Computed values

Calculations on Sc5Ru4In [P4/mmm] with HSE yield a density of states within about 0.2 eV of the Fermi level of 0.429 states/eV per atom, a shear modulus (Hill average) of 59.26 GPa, a Young's modulus (Hill average) of 153.2 GPa, an elastic constant C11 of 247.4 GPa, an elastic constant C12 of 72.04 GPa and an elastic constant C13 of 78.46 GPa.

Calculations on NiAgRh3 [Cm] with GGA-PBEsol yield a density of states within about 0.2 eV of the Fermi level of 1.446 states/eV per atom, a spin polarisation near the Fermi level of -13.80 % and a largest spin moment on one atom of 0.490 μB.

Calculations on Sc6CSb [R-3] (same cell size and shape as Ti6CSb) with HSE yield a density of states within about 0.2 eV of the Fermi level of 0.523 states/eV per atom.

With TASK, we obtain for HfTi2Cr2N5 [R3m] (remark: doubtful) a density of states within about 0.2 eV of the Fermi level of 0.290 states/eV per atom, a spin polarisation near the Fermi level of -2.60 % and a largest spin moment on one atom of 2.981 μB.

With optB88-vdW, we obtain for A15 V3Au [Pm-3n] (-0.75% biaxial strain in the (111) plane) a density of states within about 0.2 eV of the Fermi level of 1.767 states/eV per atom.

Calculations on Ge2Hg2STe3 [P4/mmm] with DFT-LDA yield a density of states within about 0.2 eV of the Fermi level of 0.309 states/eV per atom.

Calculations on FeMn [R-3m] with GGA-PBEsol (remark: not the ground state; doubtful) yield a density of states within about 0.2 eV of the Fermi level of 1.638 states/eV per atom, a mean Fermi velocity of 3.080 10⁵ m/s and an energy relative to the Pmma structure of 94.10 meV/atom.

Calculations on Mn2S3 [R-3c] with r²SCAN yield a density of states within about 0.2 eV of the Fermi level of 0.437 states/eV per atom and a largest spin moment on one atom of 2.785 μB.

Calculations on AuAl [P213] with MS2 yield a density of states within about 0.2 eV of the Fermi level of 0.191 states/eV per atom.

With GGA-PBEsol, we obtain for Nb7Mo [P4/mmm] a density of states within about 0.2 eV of the Fermi level of 1.240 states/eV per atom.

With MS-PBEl, we obtain for Sc4PtInAlGa [R3m] a density of states within about 0.2 eV of the Fermi level of 0.505 states/eV per atom.

With rVV10, we obtain for MgCr2Cl6 [C2/m] (remark: doubtful: two programs disagree under rVV10) a density of states within about 0.2 eV of the Fermi level of 0.513 states/eV per atom.

With HISS, we obtain for HfWTi2Si4 [Pmm2] a density of states within about 0.2 eV of the Fermi level of 0.319 states/eV per atom, a shear modulus (Hill average) of 83.15 GPa, a Young's modulus (Hill average) of 214.8 GPa, a Poisson's ratio (Hill average) of 0.292, a longitudinal speed of sound in a polycrystal of 6.027 km/s and a transverse speed of sound in a polycrystal of 3.267 km/s.

Calculations on NbNi2 [Immm] (sheared by +2.4% between the [001] and [100] axes) with SOGGA yield a density of states within about 0.2 eV of the Fermi level of 0.722 states/eV per atom, a mean Fermi velocity of 3.979 10⁵ m/s, an energy relative to the unstrained cell of 1.210 meV/atom and a shear stress of 1.242 GPa.

With optB86b-vdW, we obtain for C15 PuNi2 [Fd-3m] a density of states within about 0.2 eV of the Fermi level of 2.252 states/eV per atom, a spin polarisation near the Fermi level of 81.12 % and a largest spin moment on one atom of 4.878 μB.

With AM05, we obtain for Ca2TaO3 [Immm] (at a pressure of 8 GPa) a density of states within about 0.2 eV of the Fermi level of 0.357 states/eV per atom.